First-principles data

* Ba-122 (BaFe2As2), -1.5% biaxial strain in the (110) plane: MACE-MPA-0 (machine-learned potential) elastic strain energy 4.119 meV atom⁻¹, average of the two in-plane principal stresses (tension taken as positive) -2.284 GPa
* orthorhombic Na4TiP2O9 (space group Cmme, No. 67), +2% uniaxial strain along [001], other dimensions held: PET-OMAD-S (machine-learned potential) elastic strain energy 1.491 meV atom⁻¹, tension-positive uniaxial stress 1.871 GPa